Calculated properties

With optB88-vdW//rev-vdW-DF2, we obtain for the reaction CH3C(N)CH2O* → CH3C(N)CHO* + H* on Cu(111) (remark: the same calculation in rev-vdW-DF2 missed its lab check) an activation barrier from the adsorbed reactant of 1.01 eV.

Calculations on SiH3SiH2SiH2(a) → SiH2SiH2(a) + SiH3(a), CoSi(100), Co/Si termination with RPBE//rev-vdW-DF2 (remark: an adsorbate has partly split) yield an activation barrier from the adsorbed reactant of 0.45 eV.

Calculations on the reaction NCCN* → 2 CN* on Rh(111) with rev-vdW-DF2 (remark: this method missed its lab check) yield an activation barrier from the adsorbed reactant of 0.71 eV.

With r2SCAN+rVV10//rev-vdW-DF2, we obtain for the reaction AlCpCl* → Al(Cp)* + Cl* on Al/Ni-terminated NiAl(110) (remark: the same calculation in rev-vdW-DF2 missed its lab check) an activation barrier from the adsorbed reactant of 0.08 eV.

Calculations on the decomposition Rh(CH2CHCH2)3* → Rh(CH2CHCH2)2(CH2CCH2)* + H* over MnP-structured RhSi (011), Si termination, axes b < a < c with RPBE//rev-vdW-DF2 yield an activation barrier from the adsorbed reactant of 1.13 eV and an energy of the transition state relative to the gas-phase reactant of 0.94 eV.

Calculations on the decomposition of surface-bound CH3C(CH)NH2 to surface-bound CH3C(C)NH2 and hydrogen adatom on Co(0001) with optB88-vdW//rev-vdW-DF2 (remark: the same calculation in rev-vdW-DF2 missed its lab check) yield an activation barrier from the adsorbed reactant of 0.49 eV.

Calculations on acetylacetonate release MoO2(acac)* → MoO2* + acac* on molybdenum (110) (acac: acetylacetonate) with r2SCAN+rVV10//rev-vdW-DF2 (remark: the same calculation in rev-vdW-DF2 missed its lab check; the barrier may be too low, as DFT didn't follow the whole path; an earlier saddle may be higher) yield an activation barrier from the adsorbed reactant of 0.93 eV.

With r2SCAN+rVV10//rev-vdW-DF2, we obtain for the decomposition of surface-bound W(CH3)Br to surface-bound W(CH3) and bromine adatom on W(110) (remark: the same calculation in rev-vdW-DF2 missed its lab check) an activation barrier from the adsorbed reactant of 0.50 eV.

With r2SCAN+rVV10//rev-vdW-DF2, we obtain for the decomposition of surface-bound CCHCH2CC to surface-bound CCHCHCC and hydrogen adatom on Ru(0001) (remark: the same calculation in rev-vdW-DF2 missed its lab check) an activation barrier from the adsorbed reactant of 0.81 eV.

Calculations on H loss from adsorbed CH2CHCC to give CHCHCC* and H* on β-Mo2N(001) with Mo/N termination with RPBE//rev-vdW-DF2 (remark: the program warned about an electronic state) yield an activation barrier from the adsorbed reactant of 0.67 eV.

Calculations on the reaction IrO(MeCp)* → IrO* + (MeCp)* on Ir(211) with RPBE//rev-vdW-DF2 yield an activation barrier from the adsorbed reactant of 0.52 eV.

Calculations on the reaction SiBr2Cl* → SiBr2* + Cl* on Si-terminated ZrSi2(021) (axes c < a < b) with r2SCAN+rVV10//rev-vdW-DF2 (remark: the same calculation in rev-vdW-DF2 missed its lab check; the saddle has no imaginary mode on a rigid slab; the surface itself rearranges) yield an activation barrier from the adsorbed reactant of 0.59 eV.